Computed values

0.5 ML O(3-fold hollow)/W(110)-(2×1), surface W atom (bonded to O and 10 W, and to Cl of the adsorbate; 1.1 Å below the adsorbate-free surface's top heavy atom; one of 2 alike) beside the adsorbed product of the step MoO2Cl2 → MoO2Cl* + Cl*, at a coverage of 0.88/nm²; PBEsol ΔSCF on r2SCAN+rVV10 geometries (remark: its lab check passed, but had no case like this; the product may have lower forms); core-level W 4f7/2 binding energy (from the Fermi level, calibrated to one measured line) 31.58 eV; core-level W 4f7/2 binding-energy shift (relative to the substrate's own line) 0.19 eV